Calculated properties

Co2 Fe3 O6 (C2/m)
functional: r2SCAN meta-GGA
net magnetic moment: 0.00 μB/atom

La2O2(SO4) (C2/c)
functional: PBE0
net magnetic moment: 0.00 μB/atom

mu-phase Ta₇Fe₆
functional: DFT (PBE)
net magnetic moment: 0.00 μB/atom

B3 Ir6 Pt1 (R3m)
functional: DFT (PBEsol)
net magnetic moment: 0.00 μB/atom

Cs2MnPdCl6 (R-3m)
functional: r²SCAN+U+rVV10
net magnetic moment: 0.00 μB/atom

PbCl2-type barium fluoride
functional: r²SCAN+rVV10
net magnetic moment: 0.00 μB/atom

Be1 Eu1 Si1 (P6₃/mmc)
functional: r2SCAN meta-GGA
net magnetic moment: 2.34 μB/atom

Ta2VC2 (R-3m)
functional: r2SCAN meta-GGA
net magnetic moment: 0.00 μB/atom